First-principles data

Task: estimate the ωB97X-D3(BJ) result for gaseous TaFCl4⁺ (doublet, cation of: tetrachlorofluorotantalum).
Answer: largest Cl-Ta-F angle 150 degrees